r2SCAN gives Mg₂CrO₄ (100) (space group Fd3̄m) a surface energy of 1.40 J/m².
r2SCAN gives Na7VO6 (space group Pna21) a bulk modulus of 47 GPa.
HSEsol gives Cu₂ZnMn(AsO₄)₂ (space group C2/m) a volume of 11.1 Å³ per atom.
r2SCAN+rVV10 gives Pd₂SnRuTe₆ (space group P2₁/m) a net moment of 0.00 μB per atom.